| Compound | Symmetry | Method | Hill-averaged shear modulus G_H [GPa] | VRH-averaged elastic modulus E [GPa] | Elastic stiffness constant C11 [GPa] | Elastic stiffness constant C12 [GPa] | Elastic stiffness constant C13 [GPa] | Elastic stiffness constant C33 [GPa] |
|---|---|---|---|---|---|---|---|---|
| V-Pt-Zn compound V2Pt3Zn | #123 | PET-OMAD-S (machine-learned potential) | 113.4 | 291.6 | 425.8 | 99.55 | 164.6 | 332.6 |